DFT results

ωB97X-D3(BJ) gives gaseous Mo(SiHCl2)Cl3 a permanent electric dipole moment (μ) of 1.67 D.

scalar-relativistic r2SCAN predicts that a single gas-phase pair of neutral Ge and Cd atoms (lowest state found, a positive value means Cd is the positive end of the dipole) (remark: the basis may hold a barely bound electron too tightly) has an electric dipole moment at an internuclear distance of 0.35 Å of -0.03 D.

rev-vdW-DF2 gives gaseous Zn(tmeda)(OAc)2 (from the crystal with space group C2/c, 2 formula units per primitive cell) a net dipole moment of 5.34 D, a Zn-O bond length (avg.) of 2.160 Å and a Zn-N bond length (avg.) of 2.213 Å.

scalar-relativistic r2SCAN predicts that an isolated pair of neutral Na and Rh atoms (lowest electronic state found, positive if the Rh end is positive) has an electric dipole moment at an internuclear distance of 0.2 Å of -0.84 D, an electric dipole moment at an internuclear distance of 0.25 Å of -1.44 D, an electric dipole moment at an internuclear distance of 0.3 Å of -4.02 D, an electric dipole moment at an internuclear distance of 0.35 Å of -3.71 D, an electric dipole moment at an internuclear distance of 0.4 Å of -3.83 D and an electric dipole moment at an internuclear distance of 0.45 Å of 0.48 D.